Calculated properties

* Cl6 Cs1 In2 K1 [R3, no. 146]: r2SCAN+D3(BJ)-ATM (remark: doubtful: the cell and its end members may not have kept one structure) alloy formation enthalpy from the R3 parent compounds KInCl3 and CsInCl3 5.082 meV/atom